{"compound": "orthorhombic ScRhO3 (scandium rhodium oxide)", "space_group": "No. 73", "method": "G0W0 from r2SCAN (with r2SCAN's spin-orbit coupling added)", "theoretical smallest direct gap from G0W0 with spin-orbit coupling [eV]": 1.94, "theoretical offset of the smallest direct gap above the band gap in G0W0 with SOC [eV]": 0.08}
{"compound": "triclinic NaLa12Sn2VO24", "space_group": "No. 1", "method": "r2SCAN", "rigidity modulus [GPa]": 39, "Young modulus [GPa]": 105}
{"compound": "tetragonal KCu4Se3 (potassium copper selenide)", "space_group": "No. 123", "system": "(001) surface", "method": "r2SCAN", "work function Φ [eV]": 1.90}
{"compound": "rhombohedral Ba3Re2O9 (barium rhenium oxide)", "space_group": "No. 166", "method": "r2SCAN", "ρ [g/cm3]": 7.88, "E_compound − E_competing phases [meV per atom]": -20, "E_coh [eV atom⁻¹]": 5.85, "total DOS at the Fermi energy [per eV per atom]": 0.21}
{"compound": "monoclinic Ba6ZnSnON", "space_group": "No. 3", "method": "r2SCAN", "max. atomic moment [Bohr magnetons]": 0.52, "Js [T]": 0.00, "energy of the lowest non-ferromagnetic order relative to the ferromagnetic state [meV per magnetic atom]": -95}
{"compound": "monoclinic LaYTi2S6 (lanthanum yttrium titanium sulfide)", "space_group": "No. 11", "method": "HSE06", "theoretical energy gap [eV]": 1.82}
{"compound": "orthorhombic Rh3SbTe2", "space_group": "No. 63", "system": "(010) surface", "method": "r2SCAN", "remark": "on the second side of (010), nearest to Rh", "dissociative adsorption barrier of gas-phase H2 (r2SCAN) [eV]": 0.17}
{"compound": "NaTa4Ni20Cu4Te4", "space_group": "P4/mmm", "method": "r2SCAN+rVV10, for its lowest face", "surface energy [J/m2]": 0.29, "WF [eV]": 2.57}
{"compound": "rhombohedral Mg2V4B9 (magnesium vanadium boride)", "space_group": "No. 166", "method": "r2SCAN, with faces that a learned potential relaxed and DFT didn't", "nanoparticle formation energy ΔEf at a size of 5 nm, using slab models relaxed only with a machine-learned interatomic potential [eV atom⁻¹]": -0.488}
{"compound": "CuMgBe2AlO5", "space_group": "R3m", "method": "r2SCAN", "rigidity modulus [GPa]": 93, "Young modulus [GPa]": 238}
{"compound": "rhombohedral Ti9C8 (titanium carbide)", "space_group": "No. 148", "system": "dilute Cu solute", "method": "r2SCAN", "ΔV_rel(Cu) [Å^3]": 8.9, "heat of solution at saturation minus that from the element [eV]": 0.00}
{"compound": "Mg2Ni3Pt", "space_group": "P63/mmc", "system": "(10-10) surface", "method": "r2SCAN", "surface energy σ [J/m2]": 1.55}
{"compound": "triclinic BeAl15Hf7AsO40", "space_group": "No. 1", "method": "r2SCAN0", "enthalpy of formation [eV atom⁻¹]": -3.32}
{"compound": "rhombohedral Rb3Tl4I7 (rubidium thallium iodide)", "space_group": "No. 146", "method": "r2SCAN", "rigidity modulus [GPa]": 6, "Young modulus [GPa]": 15}
{"compound": "KBaLuH6", "space_group": "P-6m2", "system": "(11-22) surface", "method": "r2SCAN+rVV10", "surface energy σ [J/m2]": 0.58}
{"compound": "monoclinic LiMgCd2BeInS6", "space_group": "No. 10", "method": "r2SCAN+rVV10", "enthalpy of formation [eV atom⁻¹]": -1.01}
{"compound": "rhombohedral ordered CdTe0.25S0.75", "space_group": "No. 160", "method": "r2SCAN+rVV10", "enthalpy of formation [eV atom⁻¹]": -0.68}
{"compound": "monoclinic Cs6Sc8O15 (cesium scandium oxide)", "space_group": "No. 12", "method": "HSE06", "theoretical smallest direct band-gap energy Eg,dir [eV]": 4.41}
{"compound": "cubic Pd4In3Sb5 (palladium indium antimonide)", "space_group": "No. 215", "method": "r2SCAN", "cell volume per atom [Å³ per atom]": 23.0}
{"compound": "hexagonal BaNiP (barium nickel phosphide)", "space_group": "No. 194", "system": "(11-23) surface, treated as non-magnetic", "method": "r2SCAN", "work function Φ [eV]": 2.17}
{"compound": "Zr5H6S4", "space_group": "I4/mmm", "method": "r2SCAN", "cell volume per atom [Å³ per atom]": 12.2}
{"compound": "CsKCa6Si2As2", "space_group": "R3m", "method": "r2SCAN", "net magnetization [μ_B/atom]": 0.00}
{"compound": "rock salt YBi", "method": "r2SCAN", "cell volume per atom [Å³ per atom]": 31.6}
{"compound": "tetragonal BaSc4Ti22Tc24 intermetallic", "space_group": "No. 123", "method": "r2SCAN", "theoretical energy gap [eV]": 0.00}